DFT results

## rhombohedral Al4CdAs4Se (space group #160), Co substitutional on Al, Wyckoff site 3a, x = 0, y = 0, z = 0.4
r2SCAN with HSE06 band edges results
number of unpaired electrons (q = +1): 1
number of unpaired electrons (q = -1): 3

## La4Zr3O12 (space group P1), Zr vacancy, site 1a at 0.84 0.7 0.46
r2SCAN with HSE06 band edges results
number of unpaired electrons (q = -2): 0.00
number of unpaired electrons (q = -4): 0.00